{"formula": "ordered Si₀.₅Sn₀.₅", "sg": "Pmma, No. 51", "case": "-1.6% biaxial strain in the (001) plane", "xc": "DFT (LDA)", "remark": "doubtful", "lowest optical phonon at the zone centre (negative if imaginary) [cm⁻¹]": 50.49}
{"formula": "PdP2", "sg": "C2/c", "case": "+1.5% biaxial strain in the (001) plane", "xc": "DFT (LDA)", "lowest optical phonon at the zone centre (negative if imaginary) [cm⁻¹]": 120.5}